First-principles data

HSE06@PBE predicts that CdPbS2 (R3m, #160) has a theoretical band-gap energy of 1.69 eV.